Calculated properties

HSE06 ΔSCF on r²SCAN+rVV10 geometries run on pristine GaAs(110), Zr atom (bonded to 4 Cl, and to 2 As and Ga of the surface) of intact adsorbed ZrCl4, adsorbed at an areal density of 0.74/nm² (remark: not checked against measurements; less sure, as electrons probably drifted into a level that the hole pulls down; less sure for a transition metal in a compound) finished: ΔBE(Zr 3d5/2) vs. gas-phase ZrCl4 (reference Zr bonded to 4 Cl) = -2.28 eV
r²SCAN run on ScAl [Pm-3m], free-standing 1.01 nm diameter [110] nanowire, 20 atoms per repeat, as Al10Sc10 (remark: magnetic here, unlike the bulk, perhaps spuriously) finished: calculated bandgap = 0.12 eV
HSE06 run on O vacancy near the interface of Al2O3/SiO2 on the (001) surface of Si, 2.2 Å into the a-SiO2 layer from interface 3, its second interface with Al2O3, bonded to 1 Al and 1 Si (remark: one site in one model; one charge is only metastable; this method missed its lab check) finished: +1/0 trap level above the silicon valence band edge = -1.32 eV, depth of the (+1/0) transition level below the Si conduction band edge = 2.44 eV, defect level (+1/0) above EV of a-Al2O3 = 1.85 eV, trap level (+1/0) below EC of a-Al2O3 = 3.59 eV, defect level (+1/0) above EV of a-SiO2 = 2.33 eV, trap level (+1/0) below EC of a-SiO2 = 5.14 eV
PBEsol run on zincblende Al0.75Sc0.25N with 8.33% of the cations replaced by Si and 8.33% of the anions by C, fully relaxed, single Al32Sc12Si4C4N44 SQS (remark: the same calculation in HSE06 missed its lab check) finished: calculated band gap Eg (counting any defect levels) = 1.97 eV
DD-PBE0 on HSE06 geometries run on diamond-cubic germanium, C_i center, at the measured lattice, charge +1, spin 1/2, about C2v symmetry, nucleus: Ge with 4 Ge at 2.43 to 2.45 Å, 7.04 Å from the atom with the most spin, mean of 4 alike (remark: the isotropic part lacks core polarization) finished: isotropic ⁷³Ge hyperfine constant = -1.38 MHz, anisotropic ⁷³Ge hyperfine coupling constant b (A∥ = a + 2b) = -0.17 MHz
RPBE//r²SCAN+rVV10 run on Br/Ru(10-10) with 1.1 Br atoms nm⁻² adsorbed on the originally clean surface, removal of one surface atom as Ru(g), A = 0.92 nm² per surface cell (remark: not checked against measurements; an upper bound; its electronic state is in doubt; r2SCAN+rVV10's magnetism here may be an artefact) finished: minimum removal energy over the sites sampled, any ligands coming from the surface = 7.12 eV
HSE06 on r²SCAN geometries run on amorphous oxide of Ga and Zn in the atomic ratio 1:2, O atom (neighbours Ga at 1.83 Å (which has 3 O), Ga at 1.91 Å (5 O), Zn at 1.98 Å (4 O); 2.83 Å from the defect) at an O vacancy (charge +1; the missing O was bonded to 3 Ga and 1 Zn; nearest metals Ga at 1.7 Å, Ga at 1.9 Å, Ga at 2.3 Å, Zn at 2.4 Å and Ga at 3.1 Å) (remark: a learned potential made the glass; this form is never the stable one in HSE06) finished: integrated s spin density within the atom's PAW sphere = 0.005 electrons, p component of the local spin magnetization in the PAW sphere = 0.046 electrons
PBE0-D3(BJ)/SMD//B3LYP-D4 run on H3PO4-promoted aqueous Ge-Ge hydrolysis in germanium modeled as the GeH2(OH)-GeH3 cluster, 3 additional explicit water molecules, 1 M etchant, direct pathway without adduct formation (remark: this method missed its lab check) finished: Gibbs free energy of the reactant complex relative to the separated reactants at 25 °C = 8.7 kJ/mol, G_TS1 − ΣG(isolated reactants) at 25 °C (forming Ge–O and breaking Ge–Ge with H transfer) = 149.1 kJ/mol, G_rel of the intermediate after bond scission and attachment of a new group to the center (25 °C, reference: separated reactants) = 128.2 kJ/mol, ΔG of TS2 vs. separated reactants (H transfer, 25 °C) = 129.6 kJ/mol, ΔG of the product complex vs. separated reactants (25 °C) = 19.6 kJ/mol